DFT (r2SCAN) run on MnAu₅In in Cm, #8 finished: site magnetic moment (max.) = 4.26 μ_B, Js = 0.41 T, magnitude of the spin polarisation of the Fermi-level density of states = 5 %, energy advantage of parallel spin alignment over the best alternative arrangement = 9 meV per magnetic atom
r²SCAN+U run on II-Ni₄Nb₂O₉, neutral nickel monovacancy finished: vacancy-induced change in total magnetic moment = 4 μ_B
DFT (r2SCAN) run on Co32Si15B in Cm finished: formation energy from the elements = -0.29 eV atom⁻¹
DFT (r2SCAN) run on Fe6Ge2B in P-62m, elements: metals finished: lowest energy change on exchanging the positions of two dissimilar atoms = 1.43 eV
DD-r²SCANH run on SmAcO2I2 in Pmma (remark: 4f levels left out) finished: DD-r2SCANH minimum direct gap minus fundamental gap = 0.00 eV
DFT (r2SCAN) run on Hf₂Ti₉AsO₂₄ in P2, #3 finished: formation energy from the elements = -3.19 eV atom⁻¹
HSEsol run on SrLaGaO4 in Cmcm finished: computed Eg = 4.75 eV
DFT (r2SCAN) run on Ca5Ga6O14 in Cm finished: average volume per atom = 13.6 A^3/atom
HSE06+D3 run on GeS in P6₃mc, #186 finished: magnetization M = 0.00 μ_B/atom
DFT (r2SCAN) run on SrMnO₃ in Pm3̄m, #221 finished: crystal density = 5.81 g/cm³, E_compound − E_competing phases = 38 meV atom⁻¹, cohesive energy (E_coh) = 5.30 eV atom⁻¹
DFT (r2SCAN) run on Tl₂TeO₆ in P321, #150 finished: computed Eg = 0.17 eV
HSEsol run on Mg₃₁BAsSe₃₁ in R3m, #160 finished: average volume per atom = 25.5 A^3/atom
a learned potential, on a structure that the potential relaxed and DFT didn't run on W₂Co₂BC in Pmc2₁, #26 finished: volume of the MLFF-optimized structure without DFT optimization = 9.90 A^3/atom, formation energy from a machine-learning potential on its own relaxed structure without DFT relaxation = -0.097 eV atom⁻¹, MLIP energy above competing phases (MLIP-relaxed structure, no DFT relaxation) = 156 meV atom⁻¹
DFT (r2SCAN) run on Fe4Ni5 in C2/m finished: computed Eg = 0.00 eV
DFT (r2SCAN) run on ordered Sn₀.₇₅Ge₀.₂₅O₂ in C2/c, #15 finished: formation energy from the elements = -1.82 eV atom⁻¹
optB86b-vdW run on Sb15IF48 in Cm finished: formation energy from the elements = -2.32 eV atom⁻¹